DFT results

## NiO (nickel(II) oxide) (space group R-3m), biaxial ε∥ = +1%, (0001) plane
rigid-ion Morse (force field) results
strain energy: 2.126 meV per atom
avg. in-plane stress (+ = tension): 3.684 GPa

## ordered PbS0.25Se0.75 (space group I4/mmm), uniaxial strain ∥ [001]: +2.25%
PBEsol results
strain energy: 5.317 meV per atom
σ_uniaxial (tensile > 0): 2.640 GPa

## HgCdSeTe (space group Pmm2), biaxial ε∥ = -3%, (010) plane
LDA results
strain energy: 12.48 meV per atom
avg. in-plane stress (+ = tension): -2.191 GPa

## CuGaW2O8 (space group P2), +3% biaxial strain in the (001) plane
PET-MAD-S 1.6+D3(BJ) (machine-learned potential) results
strain energy: 12.31 meV per atom
avg. in-plane stress (+ = tension): 5.821 GPa

## GeSn5 (space group P3m1), uniaxial strain ∥ [0001]: -4.5%
GFN1-xTB (tight binding) results
strain energy: 10.24 meV per atom
σ_uniaxial (tensile > 0): -2.388 GPa

## vanadium aluminum oxide (VAl3O6) (space group R3), biaxial ε∥ = -3%, (0001) plane
PET-OMat-S (machine-learned potential) results
strain energy: 26.52 meV per atom
avg. in-plane stress (+ = tension): -15.97 GPa

## ordered Sn0.25Si0.75 (space group R3m), +1.5% axial strain along [11-20] at fixed cross-section
PET-OMAD-S (machine-learned potential) results
strain energy: 1.875 meV per atom
σ_uniaxial (tensile > 0): 1.725 GPa

## α-cristobalite silicon dioxide (space group P4_12_12), -1.5% axial strain along [001] at fixed cross-section
non-SCC DFTB (tight binding) results
strain energy: 0.361 meV per atom
σ_uniaxial (tensile > 0): -0.564 GPa